Within HSEsol, Li$_{3}$Ga (Fm$\bar{3}$m, no. 225) is found to have a lowest optical phonon at the zone centre (negative if imaginary) of 209.9 cm⁻¹.